Computed values

H$_2$O$_2$ on fluorinated wurtzite ZnO(10$\bar{1}$0) with 11.9 F/nm² (non-dissociative adsorption, θ = 0.75 nm⁻²) was studied in r²SCAN+rVV10 in VASP (remark: not checked against measurements; the surface is metastable, as it has a lower form), where its adsorption energy E$_{ads}$ (negative = exothermic) equals -1.19 eV.
*HCHO → *HCO + *H over Ru(0001) was studied in rev-vdW-DF2 (remark: not checked against measurements), where its ΔE$_{rxn}$ (species adsorbed separately) equals -0.42 eV.
Within r²SCAN+rVV10, a Si atom (in SiH3; bonded to 3 H, and to Si and Ti of the surface) of reacted Si2H6 (split into 2 × SiH3 (on Si and Ti)) on clean C54-TiSi$_2$(001) (coverage 0.64 × 10¹⁴ cm⁻²) (remark: the thin slab distorts; the surface is metastable, as it has a lower form; other products may be lower) is found to have a minimum Si–H bond length of 1.49 Å, a longest Si-H bond distance of 1.58 Å, a bond distance r(Si–Si) to the surface of 2.45 Å, a Si(adsorbate)-Ti(surface) bond distance of 2.59 Å and a z coordinate relative to the highest non-hydrogen atom of the slab without adsorbate of 2.2 Å.
Within PBE0-D3(BJ)//ωB97X-D3(BJ), the gas-phase dissociative ionization e⁻ + W(O)H → WH + O⁺ + 2 e⁻ (remark: not checked against measurements) is found to have a thermochemical reaction threshold ΔE(0 K) of 20.74 eV.
Within rev-vdW-DF2//r²SCAN+rVV10, the reaction O-H* + Ru(EtCp)(NC4H4) → O-Ru(NC4H4)* + EtCpH (Ru(EtCp)(NC4H4) = (ethylcyclopentadienyl)(pyrrolyl)ruthenium) on amorphous WO$_3$ with an OH density of 4.1 nm⁻², as a model of native W oxide (in-plane cell area 1.46 nm²) (remark: not checked against measurements; one patch of a glass that a learned potential made) is found to have a final-state energy with products adsorbed, relative to reactants at infinite separation of -0.16 eV, a net reaction energy with reactants and products at infinite separation of 1.14 eV and a ΔE$_{des}$ (gaseous product) of 1.30 eV.
*CH$_2$CN → *CHCN + *H over Mo(110) was studied in r²SCAN+rVV10//rev-vdW-DF2 (remark: the same calculation in rev-vdW-DF2 missed its lab check), where its forward activation barrier from the adsorbed reactant equals 0.67 eV.
A free-standing 0.69 nm thick (111) film of Al [Fm-3m] (3 atomic layers, with 7.3 H atoms/nm² adsorbed in an ordered layer on the top face, 300 K, current along [10-1]) was studied in r2SCAN (remark: not checked against measurements; the adsorbed layer is unstable against desorbing as molecules), where its G$_{ball}$/W equals 7.77 G₀/nm, its G$_{ballistic}$/A equals 0.872 ×10¹⁵ S/m², its ratio of ballistic conductance per cross-sectional area to that of the bulk equals 0.635, its CRTA conductivity divided by the bulk value at identical τ equals 0.399 and its G$_{bal}$/G$_{bal}$,clean along the same crystal direction equals 0.729.
polar orthorhombic (Pca21) HfO2 with Ca on 3.12% of the cation sites and compensating vacancies on 1.56% of the O sites ((001) film at -1% biaxial strain, one quasi-random Hf31CaO63 cell, uniform polarization reversal with the polar and spacer layers swapping roles) was studied in HSE06 on r²SCAN+rVV10 geometries, where its calculated E$_g$ (at the transition state) equals 5.63 eV.